First-principles data

At the r2SCAN, from the optical spectrum level, cubic Fe7Co (Im-3m) shows a free-carrier plasma frequency ω_p of 6.21 eV.